DFT results

* Fe5Ni3 in I4/mmm: BLYP (remark: doubtful: it includes the strain energy of another functional's geometry) ΔHf 0.06 eV/atom